CdHgMg2SSe3 [Cm] was studied in PBEsol, where its electron effective mass equals 0.10 m0.
Neutral interstitial B in ZrTaSi [P4/nmm] (24-atom host supercell) was studied in optPBE-vdW, where its density of states within about 0.4 eV of the Fermi energy equals 0.438 states/eV per atom.